DFT results

Within PBEsol on r²SCAN geometries, the intrinsic stacking fault (ISF) on (111) in cubic carborundum (SiC) (space group F4̄3m, No. 216) is found to have a fault energy of -1.9 mJ/m².